- SiO2/Si0.5Ge0.5(001) stack with the Si0.5Ge0.5 coherently strained to silicon, Si atom (bonded to 1 O at 1.66 Å, 1 Ge at 2.32 Å and 2 Si at 2.32 to 2.61 Å; 1.4 Å from the defect's centre; 0.9 Å into the Si0.5Ge0.5 from the interface) at an O vacancy (charge 0; 0.4 Å into the Si0.5Ge0.5 from the interface) in a stack: PBEsol ΔSCF on HSE06 geometries (remark: atoms' shifts narrowly missed their lab check; one small model of the interface; the alloy is an ordered stand-in; the frozen core made Si's shifts 12% too large in test molecules) Si 2p core-level shift (CLS) referenced to the same atom in the defect-free cell -0.54 eV, Si 2p core-level shift in the initial-state approximation, with respect to the same atom in the absence of the defect -0.05 eV, core-hole screening contribution to the Si 2p shift with respect to the same atom in the absence of the defect -0.49 eV
- Si4O5N2 on Si(001), Si atom (bonded to 2 O at 1.58 to 1.64 Å and 2 N at 1.74 to 1.77 Å; bonded to the added O; 2.0 Å into the amorphous Si4O5N2 from the interface) at a Si dangling bond (backed by two N and one O) with added O (charge -1; 2.7 Å into the amorphous Si4O5N2 from the interface) in a stack: PBEsol ΔSCF on HSE06 geometries (remark: atoms' shifts narrowly missed their lab check; one small model of the interface; the frozen core made Si's shifts 12% too large in test molecules; includes this model's interface dipole) silicon 2p core-electron binding energy relative to its average inside the Si with the defect absent 2.07 eV, ΔE_init(Si 2p) relative to the mean binding energy inside the defect-free Si 0.43 eV, final-state contribution to the Si 2p core-level shift relative to the mean line inside defect-free Si 1.64 eV
- N-incorporated SiO2 on the polar surfaces of 4H-SiC, Si atom (bonded to 4 C at 1.87 to 1.96 Å; 2.5 Å from the defect's centre; 0.7 Å into the 4H-SiC from the interface at the Si face (0001) of 4H-SiC) at interstitial H (charge +1; 1.1 Å into the amorphous SiO2 from the interface at the Si face (0001) of 4H-SiC) in a stack: HSE06 ΔSCF (remark: atoms' shifts narrowly missed their lab check; one small model of the interface; the frozen core made Si's shifts 12% too large in test molecules) Si 2p core-level shift (CLS) referenced to the same atom in the defect-free cell 0.67 eV
- interface model of monoclinic HfO2(001) on a-SiO2, Si atom (bonded to 4 O at 1.58 to 1.80 Å; 3.1 Å from the defect's centre; 3.8 Å into the amorphous SiO2 from the interface) at an O vacancy (charge +2; 2.0 Å into the amorphous SiO2 from the interface) in a stack: HSE06 ΔSCF (remark: atoms' shifts narrowly missed their lab check; one small model of the interface; atoms move off their sites; the frozen core made Si's shifts 12% too large in test molecules) Si 2p core-level shift (CLS) referenced to the same atom in the defect-free cell 1.94 eV
- SiO2/Si(111) interface, Si atom (bonded to 1 F at 1.61 Å, 2 O at 1.63 Å and 1 Si at 2.32 Å; bonded to the added F; 1.3 Å into the amorphous SiO2 from the interface) at a Si dangling bond (backed by two O and one Si) with added F (charge 0; 1.6 Å into the amorphous SiO2 from the interface) in a stack: r²SCAN ΔSCF on HSE06 geometries (remark: atoms' shifts narrowly missed their lab check; one small model of the interface; the frozen core made Si's shifts 12% too large in test molecules) Si 2p core-level shift (CLS) referenced to the same atom in the defect-free cell 0.99 eV
- amorphous Al2O3 film on amorphous SiO2, Si atom (bonded to 4 O at 1.60 to 1.64 Å; 3.1 Å from the defect's centre; 4.9 Å into the amorphous SiO2 from the interface) at an O vacancy (charge +2; 3.1 Å into the amorphous SiO2 from the interface) in a stack: HSE06 ΔSCF (remark: atoms' shifts narrowly missed their lab check; one small model of the interface; atoms move off their sites; the frozen core made Si's shifts 12% too large in test molecules; not converged with the cell's size) Si 2p core-level shift (CLS) referenced to the same atom in the defect-free cell 1.12 eV
- orthorhombic Hf0.5Zr0.5O2(100) on amorphous SiO2, Si atom (bonded to 4 O at 1.59 to 1.64 Å; 2.2 Å from the defect's centre; 1.5 Å into the amorphous SiO2 from the interface) at an O vacancy (charge +2; 0.6 Å into the amorphous SiO2 from the interface) in a stack: HSE06 ΔSCF (remark: atoms' shifts narrowly missed their lab check; one small model of the interface; the alloy is an ordered stand-in; includes a wider rearrangement of the stack; atoms move off their sites; the frozen core made Si's shifts 12% too large in test molecules) Si 2p chemical shift from the average binding energy in the bulk-like region of the amorphous SiO2 in the absence of the defect 0.14 eV
- SiO2/Si0.75Ge0.25(001) stack with the Si0.75Ge0.25 coherently strained to silicon, Si atom (bonded to 3 Si at 2.35 to 2.41 Å and 1 Ge at 2.58 Å; 3.6 Å from the defect's centre; 7.7 Å into the Si0.75Ge0.25 from the interface) at a Ge vacancy (charge 0; 7.7 Å into the Si0.75Ge0.25 from the interface) in a stack: PBEsol ΔSCF on HSE06 geometries (remark: atoms' shifts narrowly missed their lab check; one small model of the interface; the alloy is an ordered stand-in; the frozen core made Si's shifts 12% too large in test molecules) Si 2p core-level shift relative to the mean binding energy inside defect-free Si0.75Ge0.25 0.03 eV, ΔE_init(Si 2p) relative to the mean binding energy inside defect-free Si0.75Ge0.25 0.18 eV, Si 2p final-state shift vs. the average peak position in the interior of the pristine Si0.75Ge0.25 -0.15 eV
- fully strained Si0.5Ge0.5 on Si(001), Si atom (bonded to 1 H at 1.56 Å and 3 Si at 2.33 to 2.34 Å; bonded to the added H; 0.9 Å into the Si from the interface) at interstitial H (charge +1; at the interface) in a stack: HSE06 ΔSCF (remark: atoms' shifts narrowly missed their lab check; one small model of the interface; the frozen core made Si's shifts 12% too large in test molecules; includes this model's interface dipole) Si 2p core-level shift relative to the mean binding energy inside defect-free Si0.5Ge0.5 0.85 eV
- Al2O3 on Si(001), Si atom (bonded to 1 H at 1.54 Å, 1 O at 1.70 Å and 2 Si at 2.31 to 2.35 Å; bonded to the added H; 0.7 Å into the Si from the interface) at interstitial H (charge -1; 0.9 Å into the Si from the interface) in a stack: PBEsol ΔSCF on HSE06 geometries (remark: atoms' shifts narrowly missed their lab check; one small model of the interface; the frozen core made Si's shifts 12% too large in test molecules) silicon 2p core-electron binding energy relative to its average inside the Si with the defect absent 0.76 eV, ΔE_init(Si 2p) relative to the mean binding energy inside the defect-free Si 0.35 eV, final-state contribution to the Si 2p core-level shift relative to the mean line inside defect-free Si 0.41 eV
- HfO2/Si(001) interface, Si atom (bonded to 1 O at 1.74 Å and 2 Si at 2.42 to 2.43 Å; 0.0 Å from the defect's centre; 0.1 Å into the Si from the interface) at a Si dangling bond (backed by two Si and one O) (charge -1; 0.1 Å into the Si from the interface) in a stack: HSE06 ΔSCF (remark: atoms' shifts narrowly missed their lab check; one small model of the interface; the frozen core made Si's shifts 12% too large in test molecules) Si 2p core-level shift (CLS) referenced to the same atom in the defect-free cell -1.48 eV